Task: estimate the BEEF-vdW result for CuRuTi₂ (Fm3̄m).
Answer: lowest zone-center optical phonon frequency (negative if imaginary) 140.3 cm-1

Task: estimate the HSE result for Cu₄Zn₅ (I4/mmm).
Answer: lowest zone-center optical phonon frequency (negative if imaginary) 82.34 cm-1

Q: What does GGA-PBEsol give for Al₆TaV (P4/mmm)?
A: The lowest zone-center optical phonon frequency (negative if imaginary) is 138.2 cm-1.

Task: estimate the PET-OMat-S (machine-learned potential) result for CrTiSe₂ (P3̄1m) (remark: doubtful: it relaxed to a cell whose proportions differ from the given one's by over 8%).
Answer: lowest zone-center optical phonon frequency (negative if imaginary) 79.95 cm-1

Task: estimate the r²SCAN result for BiMgAg (C2/m).
Answer: lowest zone-center optical phonon frequency (negative if imaginary) 30.10 cm-1

Q: What does r²SCAN give for IrHf₂ (I4/mmm)?
A: The lowest zone-center optical phonon frequency (negative if imaginary) is 112.7 cm-1, the ρ_ph(300 K) in the ab plane is 18.86 μΩ·cm, the phonon contribution to the c-axis resistivity at 300 K is 17.76 μΩ·cm and the electronic mean free path at T = 300 K is 9.299 nm.

Task: estimate the PET-OMat-S (machine-learned potential) result for VW2MoSi8 (P4/mmm).
Answer: lowest zone-center optical phonon frequency (negative if imaginary) 84.99 cm-1

Q: What does r²SCAN give for kotulskite (PdTe) (P63/mmc) (-1.2% uniaxial strain along [1-100])?
A: The lowest zone-center optical phonon frequency (negative if imaginary) is 71.80 cm-1.

Task: estimate the r²SCAN result for CrRbS₂ (R3m) (ε_biax = -1% in the (101̄0) plane).
Answer: lowest zone-center optical phonon frequency (negative if imaginary) 89.52 cm-1

Q: What does r²SCAN give for Pb2HfZrO6 (P1) (at 6 GPa)?
A: The lowest zone-center optical phonon frequency (negative if imaginary) is 32.38 cm-1.

Q: What does r²SCAN give for ordered In₀.₆Ga₀.₄P₀.₄Sb₀.₆ (R3m)?
A: The lowest zone-center optical phonon frequency (negative if imaginary) is 29.11 cm-1.

Task: estimate the HSE06+D3(BJ) result for ZrTiSe4 (P2/m) (-2% uniaxial strain along [010]).
Answer: lowest zone-center optical phonon frequency (negative if imaginary) -76.85 cm-1